DFT results

crystal & symmetry & case & theory & remark & result \\
\hline
GaN (gallium nitride) & - & nitrogen vacancy paired with a hydrogen interstitial defect, charge +1, spin 1/2, about Cs symmetry, nucleus: N with 4 Ga at 1.90 to 1.95 Å, 4.76 Å from the atom with the most spin & DD-PBE0 on HSE06 geometries & this charge is never the stable one & isotropic ¹⁴N hyperfine coupling a 8.76 MHz; axial ¹⁴N hyperfine coupling b (A∥ = a + 2b) 1.33 MHz; quadrupole coupling eQVzz/h of ¹⁴N 0.22 MHz; net spin on the atom (in its Voronoi cell) 0.026 electrons \\
cubic diamond (C) & - & substitutional nitrogen atom, charge 0, spin 1/2, about C3v symmetry, nucleus: N with 3 C at 1.47 Å, part of the defect, 2.04 Å from the atom with the most spin & HSE06 & - & isotropic ¹⁴N hyperfine coupling a 82.2 MHz; axial ¹⁴N hyperfine coupling b (A∥ = a + 2b) 10.8 MHz; quadrupole coupling eQVzz/h of ¹⁴N -5.75 MHz; field-gradient asymmetry η 0.00; net spin on the atom (in its Voronoi cell) 0.184 electrons; net s spin on the atom (in its PAW sphere) 0.027 electrons \\
m-HfO2 & - & nitrogen interstitial defect paired with a nitrogen interstitial defect, charge +1, spin 1/2, about C1 symmetry, nucleus: N with 1 N at 1.31 Å, 1 O at 1.44 Å and 3 Hf at 2.31 to 2.64 Å, part of the defect, 1.31 Å from the atom with the most spin & HSE06 & this charge is never the stable one & isotropic ¹⁴N hyperfine coupling a 21.3 MHz; axial ¹⁴N hyperfine coupling b (A∥ = a + 2b) 17.5 MHz; quadrupole coupling eQVzz/h of ¹⁴N 5.67 MHz; field-gradient asymmetry η 0.45; net spin on the atom (in its Voronoi cell) 0.285 electrons; net s spin on the atom (in its PAW sphere) 0.010 electrons \\
β-Si3N4 & P63/m & Zn on Si's site, charge 0, spin 1, about Cs symmetry, nucleus: N with 3 Si at 1.73 to 1.76 Å, 2.84 Å from the atom with the most spin, mean of 2 alike & HSE06 & - & isotropic ¹⁴N hyperfine coupling a 2.59 MHz; axial ¹⁴N hyperfine coupling b (A∥ = a + 2b) 2.18 MHz; quadrupole coupling eQVzz/h of ¹⁴N -1.61 MHz; field-gradient asymmetry η 0.04; net spin on the atom (in its Voronoi cell) 0.074 electrons; net s spin on the atom (in its PAW sphere) 0.003 electrons \\
sinoite (Si2N2O) & - & nitrogen-on-oxygen antisite defect paired with a hydrogen interstitial defect, charge -1, spin 1/2, about Cs symmetry, nucleus: N with 3 Si at 1.71 to 1.76 Å, 1.76 Å from the atom with the most spin, mean of 2 alike & r2SCAN on HSE06 geometries & this charge is never the stable one; in a test radical the isotropic part was over 25% off the all-electron value & isotropic ¹⁴N hyperfine coupling a 32.0 MHz; axial ¹⁴N hyperfine coupling b (A∥ = a + 2b) 0.92 MHz \\
BN & F-43m & vacancy of B, charge 0, spin 3/2, about Td symmetry, nucleus: N with 4 B at 1.56 to 1.58 Å, 2.45 Å from the atom with the most spin, mean of 12 alike & DD-PBE0 on HSE06 geometries & - & isotropic ¹⁴N hyperfine coupling a 2.22 MHz; axial ¹⁴N hyperfine coupling b (A∥ = a + 2b) 0.84 MHz; quadrupole coupling eQVzz/h of ¹⁴N 0.20 MHz; net spin on the atom (in its Voronoi cell) 0.038 electrons \\
AlN (aluminum nitride) & - & silicon substitutional on nitrogen, charge +2, spin 3/2, about C3v symmetry, nucleus: N with 4 Al at 1.86 to 1.91 Å, 2.94 Å from the atom with the most spin, mean of 3 alike & r2SCAN on HSE06 geometries & in a test radical the isotropic part was over 25% off the all-electron value & isotropic ¹⁴N hyperfine coupling a 6.80 MHz; axial ¹⁴N hyperfine coupling b (A∥ = a + 2b) 1.99 MHz \\
α-Al2O3 & R-3c, No. 167 & nitrogen substitutional on oxygen paired with the oxygen vacancy, charge 0, spin 1/2, about C1 symmetry, nucleus: N with 4 Al at 1.83 to 1.88 Å, part of the defect, 4.12 Å from the atom with the most spin & r2SCAN on HSE06 geometries & in a test radical the isotropic part was over 25% off the all-electron value & isotropic ¹⁴N hyperfine coupling a 14.4 MHz; axial ¹⁴N hyperfine coupling b (A∥ = a + 2b) 3.59 MHz \\
wurtzite ZnO & P63mc & N on O's site next to N on O's site, charge +1, spin 1/2, about C1 symmetry, nucleus: N with 1 N at 1.18 Å and 2 Zn at 2.10 to 2.16 Å, part of the defect and with the most spin & HSE06 & this charge is never the stable one & isotropic ¹⁴N hyperfine coupling a 10.5 MHz; axial ¹⁴N hyperfine coupling b (A∥ = a + 2b) 25.6 MHz; quadrupole coupling eQVzz/h of ¹⁴N 5.02 MHz; field-gradient asymmetry η 0.05; net spin on the atom (in its Voronoi cell) 0.443 electrons; net s spin on the atom (in its PAW sphere) 0.009 electrons \\